Relaxed structures from a DFT study of Na on Cd's site at the perfect screw dislocation in CdTe (F-43m)

They can include metastable forms and reference structures, such as a clean host or a free molecule. Learned potentials proposed many of the starting structures, and made any amorphous part.

The defect in the dipole's cell (Cd287NaTe288, charge -1), relaxed in r2SCAN:
576
Lattice="24.4714 -22.6404 2.3182 23.7863 22.6404 -2.3204 0 0 18.5481" pbc="T T T"
Cd 33.031 11.839 -0.893
Cd 30.348 8.054 -0.778
Cd 16.934 11.759 -0.849
Te 16.92 14.581 -0.797
Te 27.675 7.096 -0.653
Cd 22.298 7.981 -0.655
Te 22.301 10.817 -0.665
Te 30.352 10.894 -0.715
Cd 24.969 11.785 -0.621
Te 24.962 14.619 -0.472
Cd 19.579 15.528 -0.539
Cd 27.627 15.587 -0.515
Te 19.529 18.347 -0.216
Te 27.577 18.417 -0.229
Cd 22.178 19.311 -0.156
Te 2.275 -0.477 0.244
Cd 4.928 0.505 0.29
Cd 45.086 0.386 0.372
Cd 14.459 -3.308 0.485
Te 42.434 -0.594 0.546
Te 10.299 -0.441 0.511
Te 4.9 3.333 0.552
Cd 7.564 4.293 0.747
Cd 36.006 -6.949 0.802
Cd 39.759 4.187 0.827
Te 7.572 7.127 0.795
Te 39.734 7.036 1
Cd 37.098 0.42 1.061
Te 37.075 3.268 1.075
Cd 10.257 8.046 1.063
Cd 12.922 11.889 1.09
Te 12.945 3.25 1.283
Te 15.605 7.031 1.326
Cd 34.379 8.03 1.259
Cd 11.917 -6.968 1.412
Cd 12.921 0.415 1.397
Te 34.369 10.874 1.401
Cd 15.627 4.193 1.522
Te 31.697 7.113 1.525
Cd 18.285 7.965 1.536
Te 18.285 10.797 1.475
Te 9.246 -7.958 1.617
Cd 31.708 4.273 1.58
Cd 28.997 11.822 1.616
Te 11.936 -4.131 1.729
Te 20.992 3.25 1.726
Te 23.654 7.055 1.668
Cd 26.324 8.022 1.666
Te 26.327 10.859 1.69
Cd 20.952 11.756 1.65
Na 38.484 -3.151 1.773
Te 34.44 -0.45 1.814
Te 29.036 3.325 1.769
Cd 23.661 4.219 1.797
Te 20.945 14.586 1.774
Te 28.992 14.66 1.783
Te 18.355 -0.564 1.852
Cd 23.605 15.553 1.857
Cd 6.449 -3.238 1.985
Cd 21.018 0.418 1.979
Cd 29.083 0.493 2.03
Te 26.416 -0.476 2.08
Te 23.553 18.38 2.145
Cd 26.21 19.355 2.113
Te 23.89 -4.266 2.483
Cd 18.529 -3.349 2.518
Cd 26.555 -3.291 2.51
Cd 34.629 -3.238 2.638
Te 46.512 -0.517 2.645
Te 6.282 -0.447 2.59
Cd 0.909 0.461 2.582
Te 31.947 -4.197 2.651
Cd 23.987 -18.434 2.847
Te 29.331 -7.985 2.836
Cd 23.955 -7.094 2.772
Te 15.875 -4.299 2.81
Cd 8.927 0.536 2.833
Te 21.324 -19.407 2.926
Te 26.667 -11.785 2.941
Te 21.288 -8.06 2.853
Cd 41.052 0.4 2.939
Te 23.992 -15.593 2.97
Cd 26.661 -14.623 2.972
Cd 21.298 -10.895 2.982
Cd 29.34 -10.819 3.013
Cd 32.015 -7.031 2.959
Cd 18.626 -14.68 3.106
Cd 15.923 -7.121 3.11
Te 41.107 3.257 3.125
Te 8.922 3.359 3.076
Te 18.625 -11.84 3.157
Te 34.726 -11.757 3.223
Te 37.391 -7.921 3.192
Te 38.417 -0.501 3.345
Cd 38.396 8.007 3.342
Cd 35.731 4.23 3.426
Te 11.594 7.067 3.407
Te 14.253 10.863 3.439
Cd 13.256 -10.817 3.516
Cd 11.596 4.227 3.566
Te 35.717 7.079 3.558
Cd 14.267 8.027 3.613
Te 13.254 -7.974 3.687
Cd 33.033 11.841 3.742
Cd 40.055 -7.002 3.821
Te 14.309 -0.657 3.844
Cd 16.937 11.758 3.778
Te 16.933 14.583 3.816
Te 16.959 3.21 3.867
Te 33.058 3.344 3.889
Te 19.63 7.014 3.867
Cd 30.352 8.054 3.853
Te 30.355 10.894 3.918
Cd 7.88 -7.03 3.961
Cd 19.631 4.177 4.024
Te 27.679 7.097 3.98
Cd 22.3 7.981 3.979
Te 22.306 10.817 3.969
Cd 24.973 11.785 4.014
Cd 16.954 0.363 4.122
Cd 33.095 0.508 4.134
Te 25.017 3.293 4.125
Cd 27.686 4.259 4.082
Cd 19.593 15.516 4.102
Cd 27.631 15.588 4.12
Te 40.079 -4.219 4.157
Cd 10.461 -3.18 4.177
Te 24.966 14.62 4.162
Te 7.818 -4.19 4.264
Te 22.391 -0.514 4.324
Te 30.43 -0.449 4.367
Cd 25.055 0.463 4.374
Te 27.576 18.419 4.406
Cd 42.698 -3.376 4.504
Te 19.593 18.334 4.473
Cd 22.233 19.324 4.502
Te 27.922 -4.222 4.85
Cd 22.541 -3.323 4.782
Te 19.881 -4.299 4.851
Cd 30.595 -3.246 4.936
Te 2.277 -0.472 4.879
Cd 4.931 0.508 4.926
Cd 45.152 0.425 5.001
Te 25.31 -8.018 5.101
Cd 27.983 -7.051 5.138
Te 36.094 -4.097 5.144
Cd 14.458 -3.306 5.121
Te 10.299 -0.44 5.146
Te 25.356 -19.346 5.153
Cd 28.019 -18.374 5.192
Cd 19.943 -7.123 5.168
Te 42.512 -0.563 5.158
Te 4.901 3.336 5.189
Cd 19.988 -18.447 5.263
Te 28.023 -15.538 5.291
Cd 22.651 -14.654 5.295
Te 22.652 -11.816 5.299
Te 30.704 -11.737 5.344
Cd 25.323 -10.853 5.254
Te 33.388 -7.946 5.307
Te 19.981 -15.605 5.411
Cd 30.694 -14.573 5.418
Te 17.275 -8.064 5.421
Cd 7.565 4.295 5.383
Te 7.571 7.129 5.431
Cd 17.279 -10.899 5.486
Cd 33.386 -10.783 5.514
Cd 36.062 -6.923 5.476
Cd 39.768 4.218 5.467
Te 39.743 7.062 5.642
Cd 37.087 0.551 5.653
Cd 10.255 8.043 5.699
Cd 12.922 11.852 5.732
Te 14.597 -11.788 5.809
Te 37.064 3.37 5.759
Te 12.945 3.251 5.918
Cd 34.378 8.037 5.901
Cd 11.918 -6.966 6.048
Cd 12.921 0.416 6.032
Te 15.604 7.033 5.955
Te 34.368 10.881 6.041
Te 18.287 10.795 6.103
Cd 15.628 4.194 6.156
Cd 31.704 4.284 6.211
Te 31.696 7.122 6.163
Cd 18.285 7.963 6.17
Te 9.247 -7.956 6.252
Te 23.656 7.055 6.303
Cd 26.326 8.021 6.3
Te 26.33 10.859 6.325
Cd 20.958 11.744 6.288
Cd 29 11.822 6.251
Te 11.934 -4.129 6.365
Cd 38.658 -3.283 6.422
Te 20.992 3.249 6.359
Te 29.033 3.332 6.405
Cd 23.66 4.22 6.43
Te 20.953 14.574 6.415
Te 28.995 14.659 6.419
Te 18.353 -0.563 6.487
Te 34.458 -0.393 6.477
Cd 23.612 15.547 6.494
Cd 6.45 -3.239 6.621
Cd 21.016 0.417 6.612
Te 26.41 -0.473 6.714
Cd 29.073 0.502 6.66
Te 23.571 18.373 6.804
Cd 26.225 19.353 6.759
Te 23.895 -4.262 7.118
Cd 26.561 -3.287 7.141
Cd 18.526 -3.348 7.152
Te 6.281 -0.448 7.228
Cd 0.927 0.468 7.225
Te 31.971 -4.18 7.288
Cd 34.626 -3.159 7.335
Te 46.531 -0.508 7.288
Cd 23.96 -7.089 7.409
Te 15.872 -4.298 7.446
Cd 24.009 -18.414 7.485
Te 21.292 -8.054 7.49
Te 29.346 -7.972 7.474
Cd 41.082 0.35 7.504
Cd 8.926 0.534 7.469
Te 21.345 -19.378 7.563
Te 24.005 -15.577 7.608
Cd 26.674 -14.611 7.609
Te 26.679 -11.773 7.578
Cd 21.305 -10.889 7.62
Cd 29.353 -10.807 7.649
Cd 32.03 -7.018 7.601
Cd 18.637 -14.667 7.744
Cd 15.922 -7.12 7.747
Te 41.09 3.209 7.749
Te 8.921 3.357 7.712
Te 18.631 -11.829 7.795
Te 38.435 -0.653 7.809
Te 34.72 -11.759 7.859
Te 37.387 -7.953 7.853
Te 11.593 7.063 8.043
Cd 38.398 8.014 7.985
Cd 35.703 4.272 8.107
Te 14.256 10.847 8.08
Cd 13.256 -10.813 8.156
Cd 11.595 4.223 8.202
Te 35.711 7.109 8.215
Te 13.253 -7.971 8.325
Cd 14.27 8.01 8.251
Cd 40.061 -7.098 8.439
Cd 16.939 11.742 8.408
Cd 33.032 11.842 8.384
Te 16.938 14.571 8.449
Te 14.308 -0.658 8.48
Te 16.959 3.208 8.501
Te 33.037 3.367 8.537
Te 19.633 7.006 8.497
Cd 30.349 8.058 8.492
Cd 7.883 -7.031 8.598
Te 27.676 7.1 8.619
Cd 22.302 7.974 8.617
Te 22.31 10.81 8.607
Te 30.353 10.898 8.558
Cd 19.632 4.169 8.66
Cd 27.681 4.264 8.717
Cd 24.977 11.779 8.651
Cd 19.6 15.516 8.734
Te 40.009 -4.285 8.785
Cd 10.462 -3.181 8.814
Cd 16.954 0.361 8.759
Cd 33.058 0.535 8.772
Te 25.012 3.296 8.761
Te 24.971 14.613 8.8
Cd 27.636 15.584 8.757
Te 7.819 -4.191 8.901
Te 22.384 -0.512 8.96
Te 30.407 -0.445 9.002
Cd 25.048 0.465 9.007
Cd 42.658 -3.352 9.095
Te 19.543 18.335 9.078
Te 27.584 18.414 9.051
Cd 22.194 19.313 9.132
Cd 22.532 -3.322 9.411
Te 19.875 -4.299 9.486
Te 27.921 -4.221 9.481
Te 2.281 -0.475 9.524
Cd 30.594 -3.243 9.565
Cd 45.141 0.411 9.634
Cd 4.934 0.506 9.566
Te 25.311 -8.021 9.737
Te 25.363 -19.341 9.793
Cd 28.026 -18.371 9.831
Cd 19.941 -7.123 9.804
Cd 27.983 -7.051 9.773
Te 36.063 -4.116 9.81
Cd 14.458 -3.308 9.759
Te 42.484 -0.566 9.782
Te 10.297 -0.442 9.784
Te 4.901 3.333 9.828
Cd 19.971 -18.468 9.898
Te 28.024 -15.536 9.93
Cd 22.645 -14.663 9.932
Te 22.651 -11.823 9.936
Cd 25.322 -10.857 9.89
Te 19.974 -15.623 10.047
Te 30.703 -11.738 9.983
Te 33.383 -7.952 9.951
Cd 7.564 4.29 10.021
Cd 30.696 -14.574 10.057
Cd 17.28 -10.898 10.125
Te 17.273 -8.063 10.059
Cd 36.059 -6.95 10.135
Cd 39.754 4.178 10.092
Te 7.568 7.123 10.069
Cd 33.386 -10.79 10.155
Cd 37.062 0.404 10.23
Te 39.732 7.025 10.274
Cd 10.253 8.032 10.338
Te 14.596 -11.784 10.45
Te 37.071 3.249 10.352
Cd 12.92 11.827 10.375
Te 12.944 3.246 10.555
Te 15.606 7.021 10.593
Cd 34.37 8.046 10.561
Cd 11.917 -6.966 10.687
Cd 12.92 0.412 10.67
Te 18.294 10.776 10.727
Te 34.365 10.887 10.687
Cd 15.628 4.183 10.793
Te 31.688 7.13 10.807
Cd 18.288 7.945 10.802
Te 9.247 -7.955 10.891
Cd 31.685 4.294 10.862
Te 23.653 7.052 10.944
Cd 26.324 8.019 10.941
Cd 20.958 11.743 10.922
Cd 28.998 11.82 10.891
Te 11.935 -4.129 11.003
Te 20.99 3.249 11.001
Te 29.019 3.335 11.045
Te 26.327 10.857 10.967
Te 20.956 14.574 11.045
Cd 38.578 -3.304 11.095
Te 18.353 -0.564 11.126
Te 34.425 -0.438 11.089
Cd 23.66 4.217 11.072
Te 28.993 14.658 11.06
Cd 23.616 15.545 11.128
Cd 6.456 -3.241 11.26
Te 26.395 -0.474 11.348
Cd 21.017 0.417 11.254
Cd 29.054 0.506 11.298
Te 23.556 18.371 11.428
Cd 26.211 19.35 11.391
Te 23.874 -4.27 11.747
Cd 18.528 -3.349 11.792
Cd 26.534 -3.29 11.759
Te 31.941 -4.194 11.923
Te 6.28 -0.452 11.868
Te 46.51 -0.518 11.927
Cd 0.911 0.457 11.863
Cd 23.95 -7.097 12.041
Cd 34.597 -3.193 12.014
Cd 23.997 -18.424 12.121
Te 21.283 -8.065 12.125
Te 29.335 -7.982 12.111
Te 15.874 -4.299 12.084
Cd 41.068 0.339 12.15
Cd 8.925 0.529 12.108
Te 21.332 -19.391 12.199
Te 23.996 -15.586 12.246
Cd 26.666 -14.619 12.246
Te 26.671 -11.782 12.216
Cd 32.018 -7.031 12.246
Cd 43.748 4.161 12.217
Cd 21.296 -10.9 12.255
Cd 29.345 -10.817 12.288
Cd 18.624 -14.687 12.379
Te 18.623 -11.847 12.431
Cd 15.922 -7.12 12.387
Te 38.422 -0.67 12.437
Te 41.08 3.197 12.386
Te 8.918 3.351 12.35
Te 34.716 -11.77 12.498
Te 37.385 -7.979 12.498
Cd 38.392 7.991 12.618
Cd 35.725 4.199 12.707
Te 11.589 7.052 12.68
Te 14.255 10.824 12.72
Cd 13.256 -10.814 12.798
Cd 11.593 4.213 12.84
Te 35.716 7.051 12.839
Cd 14.267 7.992 12.889
Te 13.253 -7.972 12.964
Cd 16.945 11.697 13.038
Cd 33.027 11.846 13.028
Cd 40.057 -7.126 13.078
Te 14.309 -0.658 13.119
Te 16.958 3.208 13.142
Te 19.626 7.012 13.144
Cd 30.342 8.059 13.138
Te 16.963 14.519 13.053
Cd 7.881 -7.032 13.237
Te 33.04 3.351 13.164
Te 22.302 10.813 13.247
Te 30.35 10.898 13.199
Cd 19.63 4.175 13.301
Te 27.672 7.097 13.261
Cd 22.298 7.976 13.256
Cd 24.971 11.781 13.29
Te 39.996 -4.315 13.385
Cd 16.955 0.361 13.398
Cd 33.055 0.522 13.402
Te 25.01 3.29 13.403
Cd 27.678 4.26 13.365
Te 24.964 14.615 13.44
Cd 19.602 15.519 13.366
Cd 27.63 15.584 13.396
Te 7.821 -4.192 13.541
Cd 10.464 -3.182 13.454
Te 22.385 -0.517 13.601
Te 30.395 -0.446 13.628
Cd 42.64 -3.366 13.733
Cd 25.05 0.459 13.654
Te 19.54 18.333 13.708
Te 27.578 18.415 13.683
Cd 22.186 19.309 13.763
Te 19.877 -4.304 14.125
Te 27.867 -4.237 14.105
Cd 22.537 -3.327 14.055
Cd 30.522 -3.248 14.169
Te 2.269 -0.479 14.162
Cd 4.924 0.5 14.204
Cd 45.12 0.399 14.278
Te 25.352 -19.351 14.429
Te 25.293 -8.033 14.372
Cd 19.938 -7.129 14.442
Cd 27.964 -7.065 14.406
Te 36.054 -4.135 14.439
Cd 14.459 -3.307 14.397
Te 42.462 -0.58 14.427
Te 10.299 -0.442 14.422
Cd 28.016 -18.38 14.467
Cd 25.31 -10.867 14.527
Te 4.894 3.327 14.464
Te 28.016 -15.545 14.567
Cd 22.634 -14.673 14.569
Te 22.639 -11.833 14.572
Te 30.695 -11.749 14.62
Te 33.377 -7.964 14.588
Te 19.965 -15.635 14.684
Cd 30.689 -14.584 14.694
Te 17.271 -8.073 14.695
Cd 39.747 4.161 14.738
Cd 7.559 4.282 14.658
Te 7.561 7.114 14.706
Cd 17.275 -10.91 14.761
Cd 33.379 -10.801 14.794
Cd 36.057 -6.968 14.782
Cd 37.038 0.361 14.914
Te 39.728 7.011 14.911
Te 37.068 3.214 14.987
Cd 10.247 8.02 14.974
Cd 12.911 11.811 15.009
Te 14.593 -11.804 15.084
Te 12.944 3.247 15.195
Te 15.603 7.026 15.239
Cd 34.377 8.024 15.177
Cd 11.917 -6.966 15.326
Cd 12.921 0.412 15.309
Te 34.367 10.869 15.316
Cd 15.627 4.189 15.434
Te 31.692 7.117 15.44
Te 18.279 10.794 15.391
Te 9.245 -7.953 15.532
Cd 31.697 4.279 15.498
Cd 18.283 7.962 15.45
Cd 28.994 11.822 15.531
Te 11.937 -4.129 15.642
Te 20.99 3.248 15.639
Te 23.651 7.053 15.581
Cd 26.321 8.021 15.581
Te 26.324 10.858 15.604
Cd 20.949 11.749 15.561
Te 34.396 -0.492 15.704
Te 29.028 3.324 15.684
Cd 23.659 4.218 15.711
Te 20.941 14.579 15.69
Te 28.991 14.66 15.697
Cd 38.583 -3.39 15.757
Te 18.354 -0.565 15.764
Cd 23.602 15.547 15.768
Cd 6.45 -3.242 15.896
Cd 21.018 0.416 15.892
Cd 29.071 0.493 15.948
Te 26.406 -0.48 15.992
Cd 26.209 19.351 16.026
Te 23.553 18.374 16.06
Te 23.883 -4.271 16.393
Cd 18.529 -3.351 16.429
Cd 26.548 -3.295 16.42
Te 31.834 -4.23 16.518
Te 6.281 -0.451 16.503
Cd 0.895 0.452 16.501
Cd 34.483 -3.277 16.608
Te 46.495 -0.523 16.569
Te 29.307 -8.003 16.744
Cd 23.949 -7.099 16.682
Te 15.874 -4.302 16.721
Cd 8.925 0.532 16.745
Te 21.321 -19.402 16.838
Cd 23.986 -18.434 16.758
Te 21.282 -8.068 16.763
Cd 41.048 0.324 16.813
Te 23.987 -15.596 16.882
Cd 26.656 -14.631 16.883
Te 26.657 -11.795 16.852
Cd 21.292 -10.904 16.894
Cd 29.33 -10.835 16.923
Cd 31.988 -7.056 16.873
Cd 43.743 4.158 16.858
Cd 18.618 -14.695 17.018
Cd 15.922 -7.124 17.022
Te 41.078 3.189 17.03
Te 8.919 3.355 16.988
Te 18.62 -11.854 17.069
Te 34.707 -11.786 17.134
Te 37.393 -8.009 17.124
Te 38.416 -0.705 17.115
Cd 35.727 4.206 17.33
Te 11.592 7.06 17.32
Cd 38.393 7.995 17.251
Cd 13.254 -10.821 17.429
Te 14.254 10.847 17.365
Cd 11.594 4.221 17.478
Te 35.717 7.056 17.468
Cd 14.267 8.013 17.532
Te 13.253 -7.978 17.599
Cd 40.094 -7.17 17.668
Te 14.309 -0.658 17.756
Te 16.958 3.209 17.781
Te 33.052 3.334 17.797
Te 19.628 7.013 17.781
Cd 7.879 -7.029 17.876
Cd 19.63 4.175 17.938
Te 39.981 -4.415 17.983
Cd 16.955 0.362 18.035
Cd 33.089 0.5 18.034
Te 25.015 3.291 18.039
Cd 27.685 4.258 17.999
Cd 10.462 -3.181 18.09
Te 7.818 -4.189 18.178
Te 22.39 -0.515 18.238
Te 30.423 -0.46 18.275
Cd 25.056 0.459 18.292
Cd 42.564 -3.395 18.351
Cd 22.539 -3.326 18.695
Te 19.879 -4.302 18.763
Te 27.902 -4.231 18.762
Cd 30.578 -3.261 18.849
Te 35.94 -4.166 18.911
Te 25.298 -8.03 19.012
Cd 27.97 -7.06 19.049
Te 25.347 -19.355 19.065
Cd 28.011 -18.386 19.105
Cd 19.94 -7.127 19.079
Te 28.01 -15.551 19.203
Cd 22.633 -14.673 19.208
Te 22.641 -11.833 19.21
Cd 25.311 -10.865 19.166
Te 33.345 -7.992 19.213
Te 19.964 -15.636 19.322
Cd 30.682 -14.594 19.332
Te 30.683 -11.761 19.257
Te 17.272 -8.07 19.332
Cd 17.275 -10.906 19.397
Cd 33.366 -10.821 19.43
Te 14.594 -11.8 19.719
